DFT results

We ran r2SCAN+D4 on a (0 1 0)-oriented surface of Cd₃SSeTe (Cc) (3.8 Å thick) and found that its ionization energy is 5.75 eV.
We ran optB88-vdW+SOC on Zr₂ScIr₆Co₃ (C2/m) and found that its computed band gap is 0.00 eV.
When Zr₂CoPt (Pmc2₁) is calculated with SG4, the density of states within about 0.4 eV of the Fermi level is 0.789 states/eV per atom.
When Hf₂ZrNi₄Si₄ (Immm) is calculated with r2SCAN, the lattice constant a is 3.831 Å, the lattice constant b is 6.358 Å, the lattice constant c is 12.59 Å, the density is 8.616 g/cm³, the mean distance to the nearest neighbour is 2.446 Å and the mean distance from Hf to its 12 nearest neighbours is 2.776 Å.
We ran LDA on the Li_C defect in rhombohedral graphite (carbon) (R3̄m) (substitution level 1/64) (remark: doubtful: it includes the strain energy of another functional's geometry) and found that its substitution energy is 6.99 eV.
When the V_Co⁰ defect (next to 4 B, 4 Co and 7 Fe) in Fe₅Co₃B₄ (Cm) (36-atom simulation cell) is calculated with r2SCAN, the density of states within about 0.4 eV of the Fermi level is 0.518 states/eV per atom, the spin polarisation near the Fermi level is -49.90 %, the net spin moment of the cell is 45.84 μB and the largest spin moment on one atom is 2.811 μB.
When the Mo_W defect in V₆WGe (Pm3̄) (substitution level 1/4) is calculated with r2SCAN, the substitution energy is -0.02 eV.
We ran HSE06 on a (0001)-oriented surface of Pd₃In (P6₃/mmc) (11.3 Å thick) and found that its work function is 4.74 eV.
We ran r2SCAN on the Mn_Co⁰ defect in Co₂Mn₃O₈ (C2/m) (26-atom simulation cell) and found that its net spin moment of the cell is 4 μB and its largest spin moment on one atom is 3.962 μB.
We ran PBEsol on a (1 1 0)-oriented surface of MnFe₂Co (Pmm2) (10.2 Å thick) and found that its net moment is 2.04 μB/atom.
When WTiO₄ (P2₁) is calculated with PBEsol, the density of states within about 0.4 eV of the Fermi level is 0.386 states/eV per atom, the shear modulus (Hill average) is 109.2 GPa, the Young's modulus (Hill average) is 286.3 GPa, the Poisson's ratio (Hill average) is 0.311, the longitudinal speed of sound in a polycrystal is 6.906 km/s and the transverse speed of sound in a polycrystal is 3.619 km/s.
We ran r2SCAN+D3(BJ) on ZnCuAl₄O₈ (F4̄3m) (remark: doubtful: it includes the strain energy of another functional's geometry) and found that its energy of formation is -2.78 eV/atom.
When Mg2Pd2Ga3 (C2/m) is calculated with MS-PBEl (remark: doubtful: it includes the strain energy of another functional's geometry), the energy of formation is -0.60 eV/atom.
When an atomically thin sheet of InNbO₃ is calculated with r2SCAN, the computed widest gap near the Fermi level is 2.700 eV and the computed gap between filled and empty levels is 2.700 eV.
When the Zn_Ga defect in Ti₄GaC₂S (P6̄m2) (substitution level 1/4) is calculated with vdW-DF2 (remark: doubtful: it includes the strain energy of another functional's geometry), the substitution energy is 0.40 eV.
We ran r2SCAN on the Rh_Ta defect in orthorhombic lanthanum orthotantalate (doped with 25% rhodium) and found that its net spin moment of the cell is 2 μB and its largest spin moment on one atom is 0.942 μB.
We ran PBEsol on Mg5Rh4Pt (P4/mmm) and found that its density of states within about 0.4 eV of the Fermi level is 0.616 states/eV per atom.
When an atomically thin sheet of LaTe₂S (Cmcm) (thickness 1 layer) is calculated with r2SCAN+D3(BJ), the mean distance to the nearest neighbour is 2.945 Å, the height between the outermost atoms is 8.852 Å and the lattice constant a is 4.272 Å.
When a neutral Cu interstitial in Sn2Ge5Si5 (P-4m2) (48-atom cell, from the pure elements) is calculated with AM05 (remark: doubtful: it includes the strain energy of another functional's geometry), the defect formation energy is 1.21 eV.
We ran PBEsol on Pt₂Ni₂Cu₂Al₉ (P3̄m1) and found that its density of states within about 0.4 eV of the Fermi level is 0.214 states/eV per atom.
We ran revTPSS on Ru₃Co₂Al₅ (P2/m) and found that its density of states within about 0.4 eV of the Fermi level is 0.667 states/eV per atom.
When a neutral Hf vacancy (3-fold site) in Hf4SiC2 (P21/m) (28-atom cell) is calculated with HISS, the density of states within about 0.4 eV of the Fermi level is 0.311 states/eV per atom.
When Ca2LaInSeS3 (Pm) is calculated with HSE06, the computed band gap is 0.45 eV.
When Ta2AgF12 (P-1) is calculated with SOGGA, the density of states within about 0.4 eV of the Fermi level is 0.215 states/eV per atom.
When the V_N⁰ defect (site 2 of 4) in GaAl₅N₄P₂ (P3m1) (36-atom cell, μi = μi(pure element)) is calculated with r2SCAN, the defect formation energy is 5.66 eV.
We ran HISS+SOC on the (11-20) surface of Ba2Zn2O2SeTe (P3m1) (4.2 Å film) and found that its computed band gap is 3.65 eV.
We ran r2SCAN on the Sb_Te defect (site 1 of 2) in YSc₂In₃Te₆ (C2/m) (substitution level 1/18) and found that its substitution energy is 0.99 eV.
When Bi₂Te₂O (C2/m) is calculated with HSE06+D3(BJ), the volume is 25.6 Å³/atom.
We ran r2SCAN+SOC on a (112̄0)-oriented surface of Cu₄GaTe₅ (R3m) (8.3 Å thick) and found that its density of states within about 0.2 eV of the Fermi level is 0.495 states/eV per atom.
We ran HSE06 on Co substituting for Nb in A15 Nb3Si (Pm-3n) (1 in 24) and found that its density of states within about 0.4 eV of the Fermi level is 0.724 states/eV per atom.
We ran PBEsol on Sr₄PbO₆ (R3̄c) and found that its volume is 15.8 Å³/atom.
We ran PBEsol on the In_Y defect in fergusonite yttrium orthoniobate (C2/c) (substitution level 1/4) and found that its lattice constant a is 6.991 Å, its lattice constant b is 10.89 Å, its lattice constant c is 5.040 Å, its mean distance from the doped site to its 8 nearest neighbours is 2.302 Å and its change in volume per atom is -1.227 %.